First-principles data

Crystal & System & Theory & Result \\
\hline
gaseous GaMe(OEt)⁻ & singlet, anion of: ethoxo(methyl)gallium & ωB97X-D3(BJ) & net Hirshfeld charge on the Ga atom -0.12 e; Hirshfeld charge of the methyl ligand -0.38 e; Hirshfeld group charge q(OEt) -0.50 e \\
gaseous GaH3(NHMe2) & name: (dimethylamine)trihydridogallium & ωB97X-D3(BJ) & net Hirshfeld charge on the Ga atom 0.19 e; net Hirshfeld charge on each monatomic H ligand of the central Ga -0.17 e; Hirshfeld charge on the dimethylamine ligand 0.30 e \\
gaseous GaMe2⁻ & singlet, anion of: dimethylgallium & ωB97X-D3(BJ) & net Hirshfeld charge on the Ga atom -0.21 e; sum of Hirshfeld atomic charges within each CH3 ligand -0.39 e \\
gaseous GaH2I⁻ & doublet, anion of: dihydridoiodogallium & ωB97X-D3(BJ) & net Hirshfeld charge on the Ga atom -0.13 e; Hirshfeld (stockholder) charge of each H atom -0.20 e; net Hirshfeld charge on the I atom -0.46 e; Hirshfeld ρ$_s$(Ga) 0.76; spin population (Hirshfeld) of each hydrogen atom 0.07; Hirshfeld ρ$_s$(I) 0.10 \\
gaseous Ga(OH2)⁺ & singlet, cation of: aquagallium & ωB97X-D3(BJ) & net Hirshfeld charge on the Ga atom 0.73 e; Hirshfeld charge on the aqua ligand 0.27 e \\
gaseous GaCpMe⁻ & singlet, rearranged, anion of: (cyclopentadienyl)(methyl)gallium & ωB97X-D3(BJ) & net Hirshfeld charge on the Ga atom 0.02 e \\
gaseous GaMe3 & name: trimethylgallium (TMGa) & ωB97X-D3(BJ) & net Hirshfeld charge on the Ga atom 0.52 e; sum of Hirshfeld atomic charges within each CH3 ligand -0.17 e \\
gaseous GaOF⁻ & doublet, anion of: fluorooxogallium & ωB97X-D3(BJ) & net Hirshfeld charge on the Ga atom 0.09 e; net Hirshfeld charge on the O atom -0.66 e; net Hirshfeld charge on the F atom -0.43 e; Hirshfeld ρ$_s$(Ga) 0.61; Hirshfeld ρ$_s$(O) 0.31; Hirshfeld ρ$_s$(F) 0.08 \\